Calculated properties

free-standing TiO₂(110) thin film (rutile, P42/mnm, 4 cation layers), uncovered surfaces | PBEsol on r2SCAN+rVV10 geometries (remark: not checked against measurements; these methods wrongly put other TiO2 phases below rutile) | energy difference ΔE relative to the bulk tetragonal rutile (P42/mnm) phase: 156.2 meV per cation